According to LDA, hexagonal Sc₆Sb₂P [No. 189] has an energy of formation of -0.96 eV/atom.

At the r²SCAN+rVV10 level, a neutral Mn-on-Ca antisite defect (Mn_Ca) in monoclinic Ca₂MnSbO₆ [No. 12] (40-atom cell) (remark: not the ground state) shows a net spin moment of the cell of 21 μB and a largest spin moment on one atom of 4.360 μB.

According to r²SCAN, tetragonal CaZrIr₂(110) [No. 123] (11.4 Å film) has a surface energy of 1.73 J/m2.

At the GGA-PBEsol level, tetragonal Ti₅In₂Sb(100) [No. 139] (4.1 Å film) shows a calculated band gap of 0.00 eV.

At the GGA-PBEsol level, half-Heusler TiNiGe(110) [No. 216] (5.9 Å film) shows a work function of 4.31 eV.

According to r²SCAN, tetragonal ordered TiIn₀.₈Ga₀.₂(110) [No. 123] (8.3 Å film) has a work function of 4.15 eV.

At the optPBE-vdW level, Cd4At7Cl [P1] shows a hole mass (harmonic mean over directions) of 0.448 m_e.

At the MS0 level, a neutral vanadium-on-Au antisite defect in tetragonal Ag₂AuVS₄ [No. 121] (32-atom cell, from the pure elements) (remark: doubtful: it includes the strain energy of another functional's geometry) shows a defect formation energy of -2.75 eV.

At the PET-OMat-S (machine-learned potential) level, hexagonal Ti₄AuC₂As(112̄0) [No. 187] (4.6 Å film) shows a surface energy of 1.98 J/m2.

According to AM05, cubic Y₂CoZn [No. 225] has a density of states within about 0.4 eV of the Fermi level of 0.769 states/eV per atom.

At the HISS+SOC level, Ti4Ta3MoC6 [P1] (remark: doubtful: it includes the strain energy of another functional's geometry) shows an energy of mixing from Ti2Ta2C3 and Ti2Mo2C3 in the C2/m structure of 3.626 meV/atom.

According to HSE, a Ga-on-In substitution (Ga_In) (6-fold site) in monoclinic LaPdIn₄ [No. 11] (1 in 16) has a density of states within about 0.4 eV of the Fermi level of 0.299 states/eV per atom.

At the HSE12 level, tetragonal Cr₈N(100) [No. 136] (16.5 Å film) shows a calculated band gap of 0.00 eV.

According to r²SCAN+SOC, the (110) surface of Pd2AgSb [Fm-3m] (9.1 Å film) has a work function of 4.58 eV.

According to LDA (VWN), cubic CrCo₃ [No. 221] has a density of states within about 0.4 eV of the Fermi level of 1.544 states/eV per atom and a largest spin moment on one atom of 0.000 μB.

At the r²SCAN level, a Zn-on-Sn substitution (Zn_Sn) in cubic Nb₆IrSn [No. 200] (1 in 4) shows a substitution energy of 0.17 eV.

According to GGA-PBEsol, monoclinic Ge₂SnTe₄ [No. 12] (remark: without LO-TO splitting) has a top optical phonon of 196 cm-1.

At the r²SCAN level, a neutral Zn-on-Pd antisite in SrPdNiZn [R3m] (32-atom cell, from the pure elements) shows a defect formation energy of 0.54 eV.

At the HSE level, orthorhombic TlCuHfS₃ [No. 63] shows a volume of 21.7 Å³/atom.

At the r²SCAN+D3(BJ) level, a Ta-on-Hf substitution (Ta_Hf) (next to 2 Se and 4 Te) in triclinic Hf₄SSe₄Te₃ [No. 1] (1 in 8) shows a lattice constant a of 3.770 Å, a lattice constant b of 6.522 Å, a lattice constant c of 13.46 Å, a mean distance from the doped site to its 6 nearest neighbours of 2.741 Å and a change in volume per atom of -1.973 %.

According to MS-PBEl, a neutral In self-interstitial (Inᵢ) in trigonal La₃Rh₂In₃ [No. 157] (24-atom cell, from the pure elements) (remark: doubtful: it includes the strain energy of another functional's geometry) has a defect formation energy of -0.52 eV.

According to r²SCAN, orthorhombic Li₄CuNCl₂(010) [No. 71] (14.7 Å film) has a mean distance to the nearest neighbour of 2.044 Å, a distance between the film's outermost nuclei of 13.88 Å and a shortest distance between two atoms of 1.809 Å.

According to GGA-PBEsol, CeHg [Pm-3m] has a density of states within about 0.2 eV of the Fermi level of 5.098 states/eV per atom, a mean Fermi velocity of 0.911 10⁵ m/s, a spin polarisation near the Fermi level of 81.09 % and a largest spin moment on one atom of 0.979 μB.

At the r²SCAN+rVV10 level, triclinic NiPtCu₁₂ [No. 2] (remark: doubtful: it includes the strain energy of another functional's geometry) shows an energy of mixing from NiCu6 and PtCu6 in the C2/m structure of -5.693 meV/atom.

According to HSE, hexagonal La₂Rh₃Zn(101̄0) [No. 194] (9.6 Å film) has a work function of 2.80 eV.

According to vdW-DF2, a Pb-on-Ti substitution (Pb_Ti) (site 1 of 2) in rhombohedral Ti₆NbMoC₄ [No. 160] (1 in 12) (remark: doubtful: it includes the strain energy of another functional's geometry) has a substitution energy of 3.81 eV.

At the MS-PBEl level, the (11-20) surface of CsScCdCl6 [P312] (10.0 Å film) shows an electron affinity of 3.62 eV.

At the GGA-PBEsol level, the (101̄1) surface plane of trigonal Pu₂O₂S (plutonium(III) oxysulfide) [No. 164] (8.8 Å film) shows a surface energy of 1.36 J/m2.

According to r²SCAN, the (10-10) surface of Zr2MoB6 [P6/mmm] (13.9 Å film) has a density of states within about 0.2 eV of the Fermi level of 0.369 states/eV per atom.

At the BEEF-vdW level, a Zn-on-Cd substitution (Zn_Cd) in tetragonal Y₂CdGe₂ [No. 127] (1 in 6) shows a density of states within about 0.4 eV of the Fermi level of 0.322 states/eV per atom.

According to PBEsol+U+SOC, the (010) surface of NdH2O2Cl [P21/m] (5.7 Å film) has a largest spin moment on one atom of 2.808 μB and a largest orbital moment on one atom, in size of 2.036 μB.

At the r²SCAN level, a (001)-oriented slab of NiGaO₃ (about 9 Å thick ({0001} on the underlying hexagonal axes)) shows a net moment of 0.20 μB/atom.